(100)-oriented Cs2HgGe surface (Cmcm); r2SCAN; ionization potential: 1.30 eV
LiCu3Re6Te3S8 (R-3c); r2SCAN; calculated bandgap: 1.45 eV
Li4ZnP2 (R3m); r2SCAN+rVV10, Reuss's bound at 300 K; r2SCAN-calculated K_Reuss at 300 K: 49.1 GPa
chalcopyrite AgInTe2, temperature: 600, bands: hse06, carriers: holes, doping: 19; strained cells' stresses (r2SCAN); P-wave modulus M as provided to AMSET: 60 GPa
(331)-oriented ordered Ta0.5Nb0.5Co3 surface (Fm-3m); r2SCAN; surface energy: 2.82 J m-2
NiCrO2 (C2/m); r2SCAN; modulus of rigidity: 67 GPa; tensile modulus: 179 GPa
Mo5C2 (C2/c); r2SCAN; Fermi-surface variation of the superconducting energy gap Δ calculated with r2SCAN: 24 %; intrinsic coherence length ξ0 from r²SCAN: 23 nm; r2SCAN London penetration depth λL in the clean limit: 74 nm; electron–phonon coupling constant times mean square phonon energy in r2SCAN: 649 meV²; logarithmically averaged phonon energy ħω_log: 19.2 meV
CuGaAl4Se8 (P-42m); Boltzmann equation in r2SCAN; fractional contribution of intermode tunnelling to κph at T = 300 K from the phonon Boltzmann equation in r2SCAN: 2.26 %; r2SCAN Boltzmann-transport lattice thermal conductivity anisotropy (highest/lowest direction) at 300 K: 1.71; lowest principal lattice thermal conductivity at 300 K from the phonon Boltzmann equation with r2SCAN force constants: 4.12 W/(m·K); mean ratio of phonon line width to phonon frequency at 300 K (DFT-BTE, r2SCAN): 1.14 %; directionally averaged lattice contribution to the thermal conductivity at 300 K (DFT, r2SCAN): 6.06 W/(m·K)